ordered Hf₀.₅Zr₀.₅O₂ (Pc), Al–La complex (Al_Zr–La_Hf), polar orthorhombic phase, Hf and Zr in alternate (001) planes, charge -1, spin 1/2, about C1 symmetry, nucleus: O with 2 Hf at 2.04 to 2.14 Å and 1 Zr at 2.16 Å, 4.6 Å from the atom with the most spin
functional: HSE06
remark: this charge is never the stable one
p-projected spin magnetization within the atom's PAW sphere: 0.023 electrons

α-aluminium oxide (R-3c), Pt-on-Al substitution (Pt_Al), charge +2, spin 1/2, about C1 symmetry, nucleus: O with 3 Al at 1.89 to 2.18 Å and 1 Pt at 1.90 Å, 1.9 Å from the atom with the most spin
functional: HSE06
p-projected spin magnetization within the atom's PAW sphere: 0.294 electrons

monoclinic hafnium dioxide (P2₁/c), C–Sc complex (C_O–Sc_Hf), charge +2, spin 1/2, on the O site with 3 Hf at a mean 2.08 Å, about C1 symmetry, nucleus: O with 1 C at 1.37 Å, 1 Hf at 2.17 Å and 1 Sc at 2.24 Å, 1.37 Å from the atom with the most spin
functional: HSE06
p-projected spin magnetization within the atom's PAW sphere: 0.092 electrons

wurtzite AlN (P63mc), Zn on Al's site next to Zn on Al's site, charge -1, spin 1/2, about Cs symmetry, nucleus: N with 4 Al at 1.88 to 1.90 Å, 2.95 Å from the atom with the most spin, mean of 2 alike
functional: HSE06
p-projected spin magnetization within the atom's PAW sphere: 0.013 electrons

β-gallia (C2/m), Ca–Fe complex (Ca_Ga–Fe_Ga), charge -1, spin 5/2, on the Ga site with 6 O at a mean 2.00 Å and the Ga site with 6 O at a mean 2.00 Å, about C1 symmetry, nucleus: O with 1 Ga at 1.80 Å, 1 Fe at 1.88 Å and 1 Ca at 2.21 Å, 1.88 Å from the atom with the most spin
functional: HSE06
p-projected spin magnetization within the atom's PAW sphere: 0.150 electrons

rutile stannic oxide (P4₂/mnm), Cr-on-Sn substitution (Cr_Sn), charge 0, spin 1, about D2h symmetry, nucleus: O with 1 Cr at 1.96 Å and 2 Sn at 2.08 Å, 1.96 Å from the atom with the most spin, mean of 4 alike
functional: HSE06
p-projected spin magnetization within the atom's PAW sphere: -0.013 electrons

monoclinic ZrO2 (P21/c), F on O's site next to Si on Zr's site, charge 0, spin 1/2, on the O site with 4 Zr at a mean 2.21 Å, about C1 symmetry, nucleus: O with 3 Zr at 2.08 to 2.18 Å, 2.67 Å from the atom with the most spin
functional: HSE06
remark: this charge is never the stable one
p-projected spin magnetization within the atom's PAW sphere: 0.016 electrons

cubic yttrium(III) oxide (Ia-3), Hf–vacancy complex (Hf_Y–V_Y), charge -1, spin 1/2, on the Y site with 6 O at a mean 2.28 Å and the Y site with 6 O at a mean 2.28 Å, about C1 symmetry, nucleus: O with 3 Y at 2.28 to 2.40 Å, with the most spin
functional: HSE06
remark: this charge is never the stable one
p-projected spin magnetization within the atom's PAW sphere: 0.686 electrons

cubic boron nitride, zinc replacing boron, charge +1, spin 1, about C3v symmetry, nucleus: N with 3 B at 1.52 to 1.54 Å and 1 Zn at 1.83 Å, with the most spin, mean of 3 alike
functional: HSE06
p-projected spin magnetization within the atom's PAW sphere: 0.232 electrons